Cd2SSe in P3m1, (11-20) surface, 8.4 Å film
functional: GGA-PBEsol
surface formation energy: 0.32 J m⁻²